DFT results

| Compound | System | Theory | Remark | Result |
|---|---|---|---|---|
| substitutional N on an O site near the amorphous HfO2/amorphous InGaZn4O7 interface | site with 1 Ga and 2 Zn neighbors in amorphous InGaZn4O7, 4.0 Å away from interface 2 | HISS | one site in one model; includes a wider rearrangement of the stack; not converged with the cell's size; an unsure charge correction; the same calculation in HSE06 missed its lab check | transition level above valence band of amorphous InGaZn4O7 (+5/+2) 2.22 eV |
| interstitial-type Ga defect near the boundary of non-crystalline Al2O3 on non-crystalline InGaZn4O7 | 4.7 Å into the amorphous Al2O3 from interface 1, bonded to 5 O at charge +3, bonded to 1 Al + 2 O at charge +1 | r2SCAN | one site in one model; one charge is only metastable; not converged with the cell's size; the same calculation in HSE06 missed its lab check | transition level above valence band of amorphous InGaZn4O7 (+3/+2) 2.53 eV; transition level above valence band of amorphous InGaZn4O7 (+3/+1) 1.92 eV |